Task: estimate the r2SCAN meta-GGA result for the bismuth gallium selenide BiGaSe3 in #11.
Answer: volumetric mass density 5.67 g/cm^3, decomposition energy ΔEd (compound minus competing phases) 37 meV/atom and atomisation energy per atom 3.07 eV/atom

Q: What does DFT (PBEsol) give for the lithium magnesium platinum germanide LiMgPtGe in #216?
A: The volumetric mass density is 8.39 g/cm^3, the decomposition energy ΔEd (compound minus competing phases) is -15 meV/atom and the D(EF) is 0.30 per eV per atom.

Task: estimate the r2SCAN+U result for AlCrCl6 in C2.
Answer: volumetric mass density 2.57 g/cm^3 and decomposition energy ΔEd (compound minus competing phases) -3 meV/atom

Q: What does r2SCAN meta-GGA give for SrGeTeO6 in #149?
A: The volumetric mass density is 5.24 g/cm^3, the decomposition energy ΔEd (compound minus competing phases) is -58 meV/atom and the atomisation energy per atom is 4.75 eV/atom.